crystal & system & functional & remark & initial-state O 1s binding-energy shift (relative to its element's mean in the defect-free film) [eV] & initial-state O 1s binding-energy shift (relative to the same atom without the defect) [eV] \\
\hline
melt-quenched amorphous InGaZnO$_{4}$ (quench rate 3 K/ps) & O atom (bonded to 1 In, 1 Ga and 2 Zn; to 1 In, 1 Ga and 1 Zn without the defect; 2.53 Å from the defect) at interstitial H (charge -1; as a hydroxyl; nearest metals Zn at 2.3 Å, Zn at 2.5 Å, In at 2.6 Å, In at 2.6 Å and Ga at 3.0 Å) & r2SCAN & not checked against measurements; a learned potential made the glass; it may ionize in a larger cell; metals trap two of the electrons, and in HSE06 such forms are almost never as stable as charge +1; without the cell's charged background, about 0.2 eV higher per unit of positive charge; with the core hole its sign may differ & 0.25 & 0.14 \\